Q: What does DFT (r2SCAN) give for HfNi5Si (hafnium nickel silicide) in P4/mmm, no. 123?
A: The λ_dip (reflectance) is 450 nm and the minimum reflectance of the dip is 54 %.

Q: What does DFT (r2SCAN) give for Sc2TiPt3 intermetallic in Immm, no. 71?
A: The λ_dip (reflectance) is 400 nm and the minimum reflectance of the dip is 40 %.

Task: estimate the DFT (r2SCAN) result for YMgZn2 intermetallic in P6_3/mmc, no. 194.
Answer: λ_dip (reflectance) 420 nm and minimum reflectance of the dip 49 %

Q: What does DFT (r2SCAN) give for Hf4Ir7Si6 (hafnium iridium silicide) in Im-3m, no. 229?
A: The λ_dip (reflectance) is 650 nm and the minimum reflectance of the dip is 46 %.